## hafnium ruthenium nitride Hf2RuN3 [Immm]
HLE17 results
average DOS within approximately ±0.2 eV of the Fermi level: 0.244 states/eV per atom

## zirconium titanium carbide ZrTiC [P-62m]
PBEsol results
average DOS within approximately ±0.2 eV of the Fermi level: 0.691 states/eV per atom